Simulation summary

HSE predicts that Ho2MgGeO6 (space group Pmc21) (remark: 4f levels left out) has a computed least direct gap of 4.46 eV.
PBE0 predicts that CaAl2ThO6 (space group Pmn2_1) has a computed least direct gap of 7.76 eV, a density of 6.71 g/cm³ and an energy above competing phases of 40 meV/atom.
HSE predicts that Sr15SnW8O40 (space group P1) (carriers: both) (remark: or more) has an electron mass in HSE06, in the heaviest direction of 50 mₑ and a hole mass in HSE06, in the heaviest direction of 50 mₑ.
r²SCAN gives PbTa2PS2 (space group P-6m2) a magnetic moment of 0.00 μB per atom.
r²SCAN predicts that PtSc6Cl10 (space group P-1) has a computed band gap of 0.81 eV.
r²SCAN predicts that KBa3Sn2TaO10 (space group I4mm) has a volume of 14.7 Å³ per atom.
r²SCAN gives La2Ni2Ga (space group Immm) a density of 7.55 g/cm³, an energy above competing phases of 24 meV/atom, a cohesive energy of 4.45 eV/atom and a states at Fermi level of 0.70 per eV per atom.
derived from HSE06, and from the study of doping limits (r2SCAN, against HSE06's band edges) predicts that Si2BAs (space group I-42d) has a span between the two doping limits of 1.05 eV.
HSE gives LiMgSiS (space group R-3m) a computed band gap of 0.86 eV.
r2SCAN+rVV10 predicts that LaInSb (space group P4/nmm) has a flatness of the equilibrium shape of 1.
derived from HSE06, and from the study of self-trapping (r2SCAN, with the carrier's self-interaction removed), with any spin-orbit correction predicts that Na8GaAl4HSi6BO26F (space group P1) has a computed band gap, with any spin-orbit shift, less the depth of the self-trapped hole's level of 1.52 eV.
r2SCAN+rVV10 predicts that the Li4Ca3Ge2N6(20-1) surface (space group C2/m) has a surface energy of 0.91 J/m².
r2SCAN, over all directions predicts that Li6MgTe4 (space group P4_2/nmc) has an electron effective mass of 0.38 electron masses.
r²SCAN gives ScTi4N4 (space group I4/m) a magnetic moment of 0.00 μB per atom.
DD-r2SCANH with spin-orbit coupling gives calcium zirconium sulfide (space group R-3) a computed band gap of 3.29 eV.
r²SCAN gives hcp Rh (space group P63/mmc) a bulk modulus of 282 GPa. Measurements on Rh (fcc, Fm-3m) find a bulk modulus of 271 GPa.
r2SCAN+U predicts that K2Ni2Ti2O7 (space group P-31m) has a density of 4.07 g/cm³ and an energy above competing phases of 76 meV/atom.
RPBE predicts that the Sc2Ni2In(010) surface (space group Cmmm) (remark: on the Sc side of (010), next to Ni and Sc) has a barrier to splitting gaseous N2 in RPBE of 0.05 eV, a barrier to splitting adsorbed N2 in RPBE of 1.12 eV, a transition-state energy for splitting N2 in RPBE of 0.05 eV and an energy of N2's fragments side by side in RPBE of -1.57 eV.
r2SCAN+rVV10 gives the KWO3(10-11) surface (space group P6_3/mmc) a surface energy of 1.22 J/m².
r²SCAN predicts that La3SbO7 (space group Cmcm) has a bulk modulus of 129 GPa.
r²SCAN predicts that Sc3ZrAs4 (space group Pm-3m) has a volume of 20.4 Å³ per atom.
r2SCAN+rVV10 gives ScZr5Ru8Bi2 (space group P4/mmm) a shear modulus of 73 GPa and a Young's modulus of 195 GPa.
r2SCAN+rVV10 gives the (11-20) surface of HgCd5Te6 (space group P31m) a surface energy of 0.31 J/m².
r²SCAN gives La2Ir (space group R-3m) a density of 7.90 g/cm³, an energy above competing phases of -19 meV/atom and a states at Fermi level of 0.93 per eV per atom.
r²SCAN predicts that CsSc2ThAsTe3 (space group P-3m1) has a formation energy of -1.46 eV per atom.
r²SCAN predicts that Al5Si (space group Cmmm) has a shear modulus of 32 GPa and a Young's modulus of 85 GPa.
r2SCAN+rVV10 gives AgTa2F12 (space group P-1) a density of 5.54 g/cm³, an energy above competing phases of -10 meV/atom and a cohesive energy of 5.07 eV/atom.
r²SCAN gives La2NS (space group Fd-3m) a computed band gap of 0.00 eV.
an optimally tuned hybrid (PBE-based, with a spin-orbit correction) predicts that YAgO2 (space group R-3m) has a computed excess of the least direct gap over the band gap, by the optimally tuned hybrid of 0.50 eV.
r²SCAN gives CoIrAl2 (space group Fm-3m) a largest atomic moment of 0.94 μB, a magnetisation of 0.00 T, a size of the spin polarisation at Fermi level of 0.00 % and a lead of parallel spins over the best other order of -65.1 meV per magnetic atom.
HSE gives NaScSnO4 (space group Pmc2_1) a computed band gap of 4.51 eV.
r²SCAN gives Mo2CoGa3 (space group P4_132) (remark: the magnetic order is undecided) a magnetic moment of 0.03 μB per atom.